Computed values

cubic Mg₃SbAsP₄ [P-43m] | PBE (remark: doubtful: it includes the strain energy of another functional's geometry) | formation energy referenced to the P-43m phases of Mg₃Sb₂P₄ and Mg₃As₂P₄ -39.41 meV/atom